Calculated properties

Crystal	Space group	System	Method	Result
RbCuMnTe₂	I-4m2	under uniaxial strain of -2.4% in the [001] direction	r2SCAN	maximum local spin moment 4.312 μ_B; E_strained − E_unstrained 1.794 meV per atom; stress along the uniaxial loading direction (positive for tension) -0.782 GPa
MgZnPbMnO₆	R3	-	r2SCAN	maximum local spin moment 2.845 μ_B